Calculated properties

CdSnP2 chalcopyrite by r²SCAN => calculated largest Eg near the Fermi energy 0.785 eV, calculated HOMO-LUMO energy gap ΔEHL 0.785 eV [measured: band gap 1.23 eV (77 K, direct, A transition, photoluminescence)]
ordered BiSbS1.5Te1.5, lead incorporated on the antimony sublattice (PbSb) (site 1 of 2) in a sheet, 1 in 4 by r²SCAN (remark: doubtful: it includes the strain energy of another functional's geometry) => energy of substitution 0.0 eV